Computed values

Q: What does r²SCAN+U give for Na2FeTeO6 [#146]?
A: The mean local plus induced spin moment per Fe atom is 4 μB.

Task: estimate the r²SCAN+U result for K3FeTa2O9 [#164].
Answer: Fe atomic magnetic moment μ(Fe) 4.05 μB